{"compound": "SnGeSe2", "space_group": "P21/c", "system": "sheet, 2 layers", "method": "TM", "electron affinity χ [eV]": 3.50}